We ran PBE with harmonic solubility and trapping on H in Rh doped with 2000 ppm Ir under +0.75 GPa at T = 150 °C (remark: positive pressure is hydrostatic tension) and found that its base-10 logarithm of the apparent Sieverts coefficient in mol/(m³ Pa^½) is -2.84.